* VN (P-6m2), on the lattice of TaN: vdW-DF-cx (remark: doubtful) density of states within about 0.2 eV of the Fermi level 0.183 states/eV per atom